DFT results

Calculations on ZrTaN (#129) with r2SCAN yield an a-axis resistivity at 300 K of 19 μΩ-cm and a ρ (I ∥ c) at 300 K of 28 μΩ-cm. Calculations on Ag₂TeSeS₂ (#9) with r2SCAN and r2SCAN+rVV10 yield a maximum Pockels coefficient r_max of 15.9 pm/V, a maximum electro-optic figure of merit n³r of 435 pm/V and a maximum n³r/ε with ε along the applied field of 33.3 pm/V. Calculations on AgScCr₂O₈ (#119) with r2SCAN (remark: signs depend on the cell's orientation) yield an ionic contribution to the electro-optic coefficient r13 of 7.30 pm/V and an ionic contribution to the electro-optic coefficient r51 of 1.72 pm/V. Calculations on ScIn(PO₄)₂ (#119) (at 600 K) with r2SCAN yield a median mean free path of heat-carrying phonons of 13 nm, a median group velocity of heat-carrying phonons of 3.8 km/s and a thermal-conductivity-weighted median phonon lifetime of 3.0 ps.